Computed values

crystal; symmetry; system; method; result
Ti3Co4Pt; R-3m; -; PET-OMat-S (machine-learned potential); "elastic stiffness constant C44 52.84 GPa; Poisson's ratio νH in the Hill approximation 0.362; polycrystalline longitudinal sound velocity 5.287 km s⁻¹; polycrystalline shear wave velocity 2.460 km s⁻¹; Debye temperature derived from elastic moduli 351.4 K"
C2Cl4N3P; Cmcm; +0.5% (001) biaxial strain; HSE06+D3; d_max from P to its first coordination shell 1.608 angstrom